First-principles data

Q: What does DD-RSH-CAM give for the Pd_i defect in rhombohedral LaAlO3 (space group R-3c, rhombohedral)?
A: The dNN(Pd–O) at q = +2 is 1.96 angstrom, the dNN(Pd–O) at q = +1 is 2.09 angstrom and the dNN(Pd–O) at q = 0 is 2.12 angstrom.

Q: What does DD-RSH-CAM give for the Pd_Si defect in HfSiO4 (space group I41/amd, tetragonal)?
A: The dNN(Pd–O) at q = -1 is 1.86 angstrom, the off-center displacement of Pd (charge state -1) is 0.46 angstrom, the dNN(Pd–O) at q = -2 is 1.87 angstrom, the off-center displacement of Pd (charge state -2) is 0.69 angstrom, the dNN(Pd–O) at q = -3 is 1.95 angstrom and the off-center displacement of Pd (charge state -3) is 0.82 angstrom.

Q: What does DD-RSH-CAM give for the Pd_i defect in cubic Sc2O3?
A: The dNN(Pd–O) at q = +4 is 1.98 angstrom, the dNN(Pd–O) at q = +3 is 2.00 angstrom, the dNN(Pd–O) at q = +2 is 2.16 angstrom, the dNN(Pd–O) at q = +1 is 2.18 angstrom and the dNN(Pd–O) at q = 0 is 2.18 angstrom.

Q: What does DD-RSH-CAM give for a substitutional Pd impurity at the Dy site in bixbyite Dy2O3 (8a site, CN = 6 (O), d_avg = 2.28 Å)?
A: The dNN(Pd–O) at q = +3 is 1.96 angstrom, the off-center displacement of Pd (charge state +3) is 0.09 angstrom, the dNN(Pd–O) at q = +1 is 2.03 angstrom, the off-center displacement of Pd (charge state +1) is 0.00 angstrom, the dNN(Pd–O) at q = 0 is 2.07 angstrom and the off-center displacement of Pd (charge state 0) is 0.00 angstrom.